Simulation summary

At the DFT (LDA) level, triclinic ordered PbHf0.5Zr0.5O3 [#1] (remark: doubtful: it includes the strain energy of another functional's geometry) shows an energy of formation of -2.90 eV per atom.
At the PET-OMat-S (machine-learned potential) level, CrCo5 [Cmmm] shows an energy of formation of 0.05 eV per atom.